Calculated properties

LaSn, (001) film, about 13 Å thick, with Sr for the outermost La by PBEsol -> mean distance to the nearest neighbour 3.127 Å, height between the outermost atoms 11.41 Å, distance from a replaced site to the nearest atom of the rest of the film 3.413 Å
β-MoSi2 [P6222] by PBEsol+DMFT -> largest lasting moment of a d shell in the paramagnet 0.000 μB, largest instantaneous moment of a d shell 1.678 μB
CoGaGe [F-43m] by PET-OMat-S (machine-learned potential) -> volume 15.1 Å³/atom
Cu2AlTeSe2 [Cm], N substituting for Te, 1 in 6 by r2SCAN+rVV10 (remark: doubtful: it includes the strain energy of another functional's geometry) -> substitution energy 0.99 eV
TaMo3S7Se [P3m1], point defect As(Se), 1 out of 4 by r2SCAN+D3(BJ) -> density of states within about 0.4 eV of the Fermi level 0.296 states/eV per atom
W5Mo4 [C2/m] by HSE06 (remark: doubtful: it includes the strain energy of another functional's geometry) -> formation energy 0.00 eV/atom
HgZnS2, (11-20) film, about 8 Å thick (on the ordered crystal's own axes), with Te for the outermost S by r2SCAN -> ionization potential 5.64 eV
KClF2 [R-3m] by vdW-DF3-opt1 -> calculated widest gap near the Fermi level 3.119 eV, calculated gap between filled and empty levels 3.119 eV